| Compound | Space group | Case | Functional | Result |
|---|---|---|---|---|
| monoclinic ZrO2 | P21/c | C on O's site next to La on Zr's site, charge 0, spin 1/2, on the O site with 4 Zr at a mean 2.21 Å, about C1 symmetry, nucleus: O with 1 C at 1.39 Å and 3 Zr at 2.23 to 2.45 Å, 1.39 Å from the atom with the most spin | DFT-HSE06 | isotropic part of the ¹⁷O hyperfine tensor -23.2 MHz; anisotropic ¹⁷O hyperfine coupling constant b (A∥ = a + 2b) -33.7 MHz; electric quadrupole interaction constant eQV_zz/h of O-17 -6.76 MHz; quadrupole asymmetry parameter 0.08; net spin within the atom's Voronoi cell 0.190 electrons; s-projected spin magnetization within the atom's PAW sphere 0.004 electrons |
| α-Al2O3 | R-3c | Y on Al's site next to Zr on Al's site, charge -1, spin 1, about C1 symmetry, nucleus: O with 3 Al at 1.82 to 2.06 Å and 1 Y at 2.23 Å, 3.34 Å from the atom with the most spin | PBEsol on HSE06 geometries | isotropic part of the ¹⁷O hyperfine tensor -4.12 MHz; anisotropic ¹⁷O hyperfine coupling constant b (A∥ = a + 2b) -1.51 MHz; electric quadrupole interaction constant eQV_zz/h of O-17 3.05 MHz; net spin within the atom's Voronoi cell 0.042 electrons |